DFT results

## SiC (silicon carbide) (F4̄3m), hydrogen interstitial at the C-core 30-degree Shockley partial, Burgers vector 1/6⟨112⟩, line along ⟨110⟩, glide plane (111), core structure: glide set, with its core atoms paired along the line, one defect per 12.3 Å of line
r2SCAN meta-GGA results
distance from H to its nearest atom (at the core, charge 0): 1.10 Å
Löwdin charge of H (at the core, charge 0): 0.17 e
distance of its best site from the core's centre (charge 0): 0.5 Å
excess Voronoi volume of its best site in the clean core (charge 0): 3.6 %